DFT results

mBEEF gives TiNbW2C3 [Cm] a formation energy per atom of -0.42 eV atom⁻¹.
DD-RSH-CAM gives H16 Na2 O12 S1 [P-1] (ε_biax = +2.25% in the (001) plane, all other strains zero) a calculated bandgap of 10.51 eV.
PBEsol predicts that O8 Sr3 Ta2 [R-3m] has a formation energy per atom of -3.02 eV atom⁻¹.
r²SCAN predicts that Al3 Pt1 [P63/mmc] (remark: doubtful) has an electronic density of states near the Fermi level (within about 0.2 eV) of 0.383 states/eV per atom.
PBEsol gives N2 Sr1 Zr1 [I-42d] (at 6 GPa) an average volume per atom of 16.1 Å³ per atom.
r²SCAN predicts that Pd4InSn2Sb [I4/mmm] (on the lattice of Au4InSn2Sb) has an average nearest-neighbor distance of 2.831 Å and an average distance from the Pd site to its 6 nearest neighbors of 2.844 Å.
OFR2 predicts that Mo4Ru5Al [P4/mmm] (+0.75% shear strain between [100] and [001]) has an electronic density of states near the Fermi level (within about 0.2 eV) of 0.969 states/eV per atom.
v2-sregTM gives Co3 Fe1 Ni12 [P4/mmm] a net magnetization of 1.00 μB per atom.